First-principles data

| crystal | space group | case | theory | remark | result |
|---|---|---|---|---|---|
| Al12 Nb1 Ta2 Ti1 | Pmmm | neutral point defect Al_Ta, simulation box of 32 atoms | DFT (PBE) | doubtful: the average over energy may be far from the value at the Fermi level itself, and can even change the other way | density of states within about 0.4 eV of the Fermi level 0.307 states/eV per atom |
| Au2 Cu1 Sn3 | R-3c | point defect In_Au, x_In = 12.5% | r²SCAN+SOC | - | density of states within about 0.4 eV of the Fermi level 0.344 states/eV per atom |
| R8 Ge | - | point defect As_Ge (site 2 of 2), 1-in-32 replacement | vdW-DF-C09 | - | density of states within about 0.4 eV of the Fermi level 0.185 states/eV per atom |
| CuGaSSe | P3m1 | As substituting for S, 25% As | BLYP | - | density of states within about 0.4 eV of the Fermi level 0.194 states/eV per atom |
| Co3 Ni1 O6 | R3 | - | DFT (r2SCAN) | - | density of states within about 0.4 eV of the Fermi level 0.333 states/eV per atom; spin polarisation near the Fermi level 81.70 %; largest spin moment on one atom 1.143 μB |
| ordered CoNiGe0.5Si1.5 | Amm2 | - | LAK | - | density of states within about 0.4 eV of the Fermi level 0.248 states/eV per atom; spin polarisation near the Fermi level -31.94 %; largest spin moment on one atom 1.003 μB |
| C5 Ta4 Zr1 | I4/m | - | vdW-DF-cx | - | density of states within about 0.4 eV of the Fermi level 0.299 states/eV per atom |
| Be5 Sc1 | P6/mmm | neutral point defect N_i, simulation box of 36 atoms | DFT (LDA) | - | density of states within about 0.4 eV of the Fermi level 0.245 states/eV per atom |